We ran r2SCAN meta-GGA on AlZn4Cu7 (space group P-1, #2) and found that its shear modulus is 43.0 GPa, its Young's modulus is 117 GPa, its Poisson ratio is 0.36, its density is 8.23 g/cm³, its hydrostatic bulk modulus is 138 GPa and its universal anisotropy index is 2.5. When AcCeTl2S4 (space group P2/m, #10) is calculated with r²SCAN+rVV10 shifted to the HSE06 gap, the refractive index at long wavelengths is 2.29, the electronic permittivity is 5.27, the refractive index at 589 nm is 2.38, the birefringence at long wavelengths is 0.006, the birefringence at 589 nm is 0.008 and the Abbe number is 21.